Crystal & Space group & Case & Theory & Result \\
\hline
Ti$_{3}$B$_{4}$ & Immm & (010) facet, film thickness 6.5 Å & PBEsol & density of states within about 0.2 eV of the Fermi energy 0.706 states/eV per atom \\
LiCdInSe$_{3}$ & Cm & (010) facet, film thickness 4.2 Å & PBEsol & computed bandgap energy 2.17 eV \\